Simulation summary

At the HSE06 at r2SCAN's lattice level, C on Si's site next to Zr on Si's site in alpha-quartz SiO2 (P3221) (charge 0, C1 symmetry) (remark: the structure may be metastable in r2SCAN) shows an average distance between the defect C atom and 3 neighboring O atoms of 1.372 angstrom.

According to PBEsol at r2SCAN's lattice, a carbon atom occupying an aluminum lattice site neighboring a magnesium atom occupying an aluminum lattice site in α-Al₂O₃ (charge state 0, C1 symmetry) has an average distance between the defect C atom and 3 neighboring O atoms of 1.300 angstrom.

At the RPBE at r2SCAN's lattice level, a carbon atom occupying an oxygen lattice site in monoclinic Ga₂O₃ (charge state +4, 4-fold coordinated Ga site and 3-fold coordinated O site, C1 symmetry) (remark: further local modes may be missing) shows an average distance between the defect C and its 3 neighbouring O atoms in a supercell of 80 lattice sites sampled at a single k-point of 1.300 angstrom.